Simulation summary

| Formula | Space group | Functional | Result |
|---|---|---|---|
| La2NiLiSn4 | Amm2 | PBEsol+DMFT | largest lasting moment of a d shell in the paramagnet 0.054 μB; largest instantaneous moment of a d shell 0.946 μB; mass enhancement of the quasiparticles 1.086 |
| As₂P₃TeY₆ | C2/m | r2SCAN | volume 24 Å³ per atom |